palladium ditelluride (space group C2/m)
functional: r²SCAN+rVV10
reflectance (450 nm): 58 %
reflectance (550 nm): 64 %
reflectance (633 nm): 66 %
reflectance (650 nm): 65 %

Au2 La2 Ni1 (space group C2/m)
functional: r2SCAN
states at the Fermi level per eV per atom of its element (La 5d): 0.74
states at the Fermi level per eV per atom of its element (La 4f): 0.076
states at the Fermi level per eV per atom of its element (Ni 3d): 0.29
states at the Fermi level per eV per atom of its element (Au 5d): 0.051

Ca2Cu(Te2O4F2)(TeO3)2 (space group P-1)
functional: r²SCAN shifted to the HSE06 gap
refractive index at long wavelengths: 1.78
electronic permittivity: 3.18
refractive index at 589 nm: 1.81
birefringence at long wavelengths: 0.112
birefringence at 589 nm: 0.123
Abbe number: 40

Pd1 Sn2 Yb1 (space group Cmcm)
functional: r2SCAN
nearest neighbours (Pd–Sn): 2.77 Å
nearest neighbours (Yb–Pd): 3.03 Å

Ba1 Fe1 P2 Ru1 (space group I-4m2)
functional: r²SCAN+SOC
magnetic anisotropy constant: 0.11 MJ/m³
magnetic anisotropy energy: 0.066 meV per magnetic atom

F3 O1 Re1 (space group P4_2/mnm)
functional: r²SCAN+rVV10
net moment: 0.00 μB/atom

BaAg2SnTeSe3 (space group P1)
functional: r²SCAN+rVV10
nearest neighbours (Sn–Se): 2.54 Å
nearest neighbours (Ag–Se): 2.55 Å
nearest neighbours (Ag–Te): 2.69 Å
nearest neighbours (Ba–Se): 3.42 Å

Bi6ScNb3O18 (space group P1)
functional: r2SCAN
bulk modulus: 69 GPa

Ir6 Mg5 Ta1 (space group Immm)
functional: r2SCAN
electrons per atom (filled shells, Ta 5d): 3.9
band centre from the Fermi level (filled shells, Ta 5d): -3.66 eV
electrons per atom (filled shells, Ir 5d): 8.4
band centre from the Fermi level (filled shells, Ir 5d): -2.47 eV

La3 Y1 (space group Cmmm)
functional: r2SCAN
nearest neighbours (La–La): 3.69 Å
nearest neighbours (La–Y): 3.69 Å

Cu2 Sb1 Te2 (space group P6_3/mmc)
functional: r²SCAN+rVV10
electrons per atom (filled shells, Te 5s): 1.9
band centre from the Fermi level (filled shells, Te 5s): -11.34 eV
electrons per atom (filled shells, Te 5p): 4.4
band centre from the Fermi level (filled shells, Te 5p): -2.96 eV

Ni2 Sn1 Y1 (space group P6_3/mmc)
functional: r2SCAN
elastic constant (C11): 211 GPa
elastic constant (C12): 95.6 GPa
elastic constant (C13): 65.3 GPa
elastic constant (C33): 133 GPa
elastic constant (C44): 53.3 GPa

Ba2 In2 Zn3 (space group C2/m)
functional: r2SCAN
interband ε2 (0.5 eV): 61
interband ε2 (0.75 eV): 31
interband ε2 (1 eV): 28
interband ε2 (1.25 eV): 22
interband ε2 (1.5 eV): 19
interband ε2 (2 eV): 11

K2VF6 (space group C2/m)
functional: r²SCAN+U
mean Bader basin volume (K): 18.2 Å³
mean Bader basin volume (V): 6.4 Å³
mean Bader basin volume (F): 14.1 Å³

Ba2 Cu2 F2 Se1 Te1 (space group P4mm)
functional: r2SCAN
mean electron mass: 0.39 m_e

Fr2S2 (space group Immm)
functional: r²SCAN+rVV10
energy of formation: -1.07 eV/atom

Bi3 In1 Se6 (space group R3m)
functional: r²SCAN+rVV10
electrons per atom (filled shells, Se 4p): 4.5
band centre from the valence band top (filled shells, Se 4p): -2.46 eV

K2Cu2Cl7 (space group P-1)
functional: r²SCAN+rVV10
mean electron mass: 3.30 m_e

Ca1 In1 Ni1 (space group Pnma)
functional: r2SCAN
field gradient Vzz (Ca): 1.39 ×10²¹ V/m²
field gradient's asymmetry (Ca): 0.52
quadrupole coupling size (Ca): 1.38 MHz
highest NQR line (Ca): 0.286 MHz
field gradient Vzz (Ni): 1.57 ×10²¹ V/m²
field gradient's asymmetry (Ni): 0.33

Ga1 Sn1 (space group Cmcm)
functional: r2SCAN
states at the Fermi level: 0.44 per eV per atom

Br4 Ga1 In2 K1 (space group P2/m)
functional: HSE06
calculated least direct gap: 2.11 eV
calculated band gap with spin-orbit coupling: 2.08 eV

As4 Au1 (space group P2_1/c)
functional: r2SCAN
reflectance (450 nm): 44 %
reflectance (550 nm): 43 %
reflectance (633 nm): 45 %
reflectance (650 nm): 45 %

Al2 K2 Sb3 (space group P2_1/c)
functional: r²SCAN+rVV10
calculated least direct gap with spin-orbit coupling: 1.28 eV

Ca1 Nb1 Pd6 (space group P4/mmm)
functional: r2SCAN
permittivity at 633 nm (ε1): -0.54
permittivity at 633 nm (ε2): 37

Ir3 Mg2 Ta2 (space group R-3m)
functional: r2SCAN
permittivity at 633 nm (ε1): 14
permittivity at 633 nm (ε2): 21

Cr1 Pt6 Ti1 (space group P4/mmm)
functional: r2SCAN
calculated band gap: 0.00 eV

Ag1 F6 Pt1 (space group C2/m)
functional: r²SCAN shifted to the HSE06 gap
refractive index at long wavelengths: 2.39
electronic permittivity: 5.72
birefringence at long wavelengths: 0.847
birefringence at 589 nm: 0.950
onset of direct absorption at 1 per μm: 1.54 eV
calculated onset above band gap: 0.01 eV

Ga1 Ru1 Sc1 Zr1 (space group P4mm)
functional: r2SCAN
colour CIELAB (L*): 80
colour CIELAB (a*): 0.00
colour CIELAB (b*): 2
colour CIELAB (C*): 2

Cr3 Rh4 V1 (space group I4/mmm)
functional: r2SCAN
log moment slope with log volume: 1.32
hydrostatic bulk modulus: 189 GPa

Co2 Ta1 Zr1 (space group Amm2)
functional: r2SCAN
resistivity times mean free path along worst axis: 16.7 ×10⁻¹⁶ Ω m²
spin polarisation of current: -1 %

Na2 O8 P2 Sn1 (space group P-3)
functional: r2SCAN
distance to the next valence band: 0.00 eV

Hf1 Ru1 Sn1 (space group P-62m)
functional: r2SCAN
shear modulus: 62.1 GPa
Young's modulus: 166 GPa
Poisson ratio: 0.34
density: 12 g/cm³
hydrostatic bulk modulus: 170 GPa
universal anisotropy index: 1.1